DFT results

Compound  System  Method  Remark  Result
the reaction CH3CH2OH* → CH3CHOH* + H* on Ru(0001) precovered with 2.5 acac per nm²  1.59 nm² cell, acac: acetylacetonate  RPBE//rev-vdW-DF2  not checked against measurements  reaction energy (each species adsorbed separately) 0.02 eV
elementary step NO* → N* + O* over the Si-terminated (210) surface of HfSi (cell axes b < c < a)  -  r²SCAN+rVV10//rev-vdW-DF2  not checked against measurements  reaction energy (each species adsorbed separately) -3.32 eV
clean TiN(100)  reaction SiH3(NSi2H6) → SiH3* + NSi2H6* (dissociative adsorption), surface cell area 1.16 nm²  rev-vdW-DF2//r²SCAN+rVV10  not checked against measurements; its electronic state is in doubt  reaction energy (from the separated reactants to the product, at the best site found) -1.52 eV
glassy La2Si2O7  reaction Si-O + HCl → Si-Cl + H-O of one molecule with one Si-O bond, attack at Si with 4 O nearest neighbors, breaking a typical 1.69 Å bond to O, which has 2 Si and 1 La neighbors and bond angles of 90° and 135° with that bond  rev-vdW-DF2 on r²SCAN+rVV10 geometries  the same calculation in r2SCAN+rVV10 missed its lab check on reaction energies; a learned potential made the glass; other bonds change too; the search is unsure in glasses with a metal; includes a lasting rearrangement of the glass  reaction energy (from the free gas and the empty glass, negative if favourable) 2.74 eV
Ni(PF3)* → Ni* + PF3* on the Al-terminated (10-11) surface of Ni2Al3  -  r²SCAN+rVV10//rev-vdW-DF2  this method puts whole depositions too far uphill; an adsorbate has partly split  reaction energy (each species adsorbed separately) 0.12 eV
elementary step Al(C2H5)2Cl* + * → Al(C2H5)Cl* + C2H5* on Al-terminated NiAl(100)  -  RPBE//rev-vdW-DF2  this method puts whole depositions too far uphill  reaction energy (each species adsorbed separately) -0.71 eV
CH3CH2OH* → CH3CH2O* + H* on Rh(111) precovered with 3.0 CH2CHCH2/nm²  1.01 nm² surface supercell  optB88-vdW//rev-vdW-DF2  not checked against measurements  reaction energy (each species adsorbed separately) -0.11 eV
the reaction Hf(CH3O)(MeCp)* → Hf(CH3O)* + (MeCp)* on Hf/N-terminated HfN(100)  -  rev-vdW-DF2  this method puts whole depositions too far uphill  reaction energy (each species adsorbed separately) 1.45 eV